Formula & Symmetry & Theory & Total magnetic moment per atom [Bohr magnetons per atom] \\
\hline
NiSe$_2$O$_7$ & C2/c & r2SCAN+U+rVV10 & 0.0 \\
Bi10Se3 & R-3m & r2SCAN+rVV10 & 0.0 \\